DFT results

## KSrRhH6 (110) surface [F-43m, cubic], 10.8 Å film
r²SCAN results
ionization energy: 5.1 eV

## SrZn2F6 (010) surface [C2/m, monoclinic], 6.0 Å film
LDA results
ionization energy: 7.4 eV

## sanguite (potassium copper trichloride), (001) surface plane, 8.6 Å film
GGA-PBEsol results
remark: not the ground state; doubtful
ionization energy: 5.9 eV

## ordered In2S1.5Se1.5 (100) surface [C2, monoclinic], 4.9 Å film
HSE06 results
ionization energy: 6.5 eV

## In3NP2 [Cmc21], (110) surface, 7.7 Å film
HSE06 results
ionization energy: 5.8 eV

## TiRhAs, (110) film, about 8 Å thick (on the ordered crystal's own axes), with P for the outermost As
WC results
ionization energy: 3.7 eV

## In3P2As (100) surface [Pmn21, orthorhombic], 4.2 Å film
GGA-PBEsol results
ionization energy: 5.3 eV

## cesium uranate (100) surface [I4/mmm, tetragonal], 4.4 Å film
GGA-PBEsol results
ionization energy: 3.7 eV